First-principles data

With DFT-PBE, we obtain for ZrSiO4 (Fmmm, No. 69) a heat of formation of -2.98 eV per atom. Experiment gives ZrSiO4 (zircon, I41/amd) a formation enthalpy of -486 kcal/mol (298 K).

Calculations on H2O (I41/amd) with rev-vdW-DF2 yield a heat of formation of -1.03 eV per atom. Experiment gives H2O (ice, P63/mmc) a formation enthalpy of -70.4 kcal/mol (273 K, at 0 C, from gaseous H2 and O2).

Calculations on LaTi2SbO6 (Cm) with DFT-PBEsol yield a heat of formation of -2.66 eV per atom.

Calculations on LaCo3Ni2In (P63/mmc, No. 194) with DFT-PBE yield a heat of formation of -0.16 eV per atom.

Calculations on WMoO6 (Amm2, No. 38) with rev-vdW-DF2 yield a heat of formation of -2.14 eV per atom.

Calculations on SnS2O6 (Pa-3, No. 205) with optB86b-vdW (remark: doubtful: it includes the strain energy of another functional's geometry) yield a heat of formation of -1.43 eV per atom.

With PET-MAD-S 1.6 (machine-learned potential), we obtain for Mg2SnPCl3 (P4/mmm, No. 123) a heat of formation of -1.21 eV per atom.

Calculations on GeZrCSn (R3m) with DFT (LDA) yield a heat of formation of 0.21 eV per atom.

With DFT-PBE, we obtain for CdMnTi2O6 (R-3, No. 148) (ordered, space group R-3, 100% unlike pairs) a heat of formation of -2.34 eV per atom.

Calculations on Pb2TiRuO6 (P4/mmm, No. 123) with SevenNet-0 (machine-learned potential) yield a heat of formation of -1.64 eV per atom.

Calculations on Sr2ZrTiO6 (Amm2, No. 38) with DFT-PBE (remark: doubtful: it includes the strain energy of another functional's geometry) yield a heat of formation of -3.17 eV per atom.

With DFT-PBEsol, we obtain for La2YLuO6 (Pm, No. 6) (remark: doubtful: it includes the strain energy of another functional's geometry) a heat of formation of -3.47 eV per atom.

Calculations on TiPd2Mg (P4/mmm, No. 123) with MACE-MPA-0 (machine-learned potential) yield a heat of formation of -0.64 eV per atom.

With PET-OMat-S (machine-learned potential), we obtain for In2Al2P3As (Amm2, No. 38) a heat of formation of -0.39 eV per atom.

With rev-vdW-DF2, we obtain for Sn4SSe2Te (Pm, No. 6) a heat of formation of -0.44 eV per atom.

Calculations on TaMo5N6 (P-6m2) with PET-OMat-S (machine-learned potential) yield a heat of formation of -0.52 eV per atom.